{"formula": "tetragonal TiVNi", "sg": "I4mm", "case": "at the lattice parameters of TiNbNi", "xc": "DFT (PBEsol)", "electronic DOS in a window of about ±0.2 eV centered on the Fermi energy [states/eV per atom]": 1.016, "mean Fermi velocity ⟨vF⟩ [10⁵ m/s]": 2.268, "isotropically averaged Drude plasma energy [eV]": 3.299, "ħω_p,ab [eV]": 3.265, "c-axis unscreened plasma energy [eV]": 3.367, "⟨ρλ⟩ (orientational average) [10⁻¹⁶ Ω m²]": 12.03}